Simulation summary

When ZrPtS2Se2 (Pm) (on the lattice of TiPtS2Se2) is calculated with LDA (remark: doubtful: the gap is so narrow that the bands may be crossed or inverted), the computed band gap is 0.03 eV.
When monoclinic ordered Sn₀.₂₅Ge₀.₅Si₀.₂₅O₂ (C2/m, monoclinic) (+1% biaxial strain in the (001) plane, other dimensions held) is calculated with MS2, the computed band gap is 1.91 eV.
We ran LDA on InAlO3 (P63/mmc) (+2% biaxial strain in the (10-10) plane, other dimensions held) and found that its computed band gap is 2.18 eV.
When cubic Ca₆AuSiN₂ (Fm-3m, cubic) (on the lattice of Ca6SiGeN2) is calculated with r2SCAN, the computed band gap is 0.00 eV.
We ran WC on a two-dimensional (2D) nanosheet of Ta₂PdS₆ (+1.5% biaxial strain in its plane) and found that its computed band gap is 0.00 eV.
We ran LDA on 3R-MoS2 (R3m) (-1% biaxial strain in the (0001) plane) and found that its computed band gap is 0.71 eV.
We ran PBE on cubic diamond (carbon) (-0.5% biaxial strain in the (001) plane) and found that its computed band gap is 4.06 eV. Experiment gives unstrained C (diamond, Fd-3m) a band gap of 5.4 eV (298 K).
We ran SCAN on orthorhombic PbAl₂HfO₆ (Imm2, orthorhombic) (-2% biaxial strain in the (010) plane) and found that its computed band gap is 3.40 eV.